Computed values

We ran LDA on the (001) surface plane of hafnium nickel telluride HfNi2Te3 [C2/m, #12] (21.3 Å film) (remark: doubtful: it includes the strain energy of another functional's geometry) and found that its surface energy is 0.61 J/m2.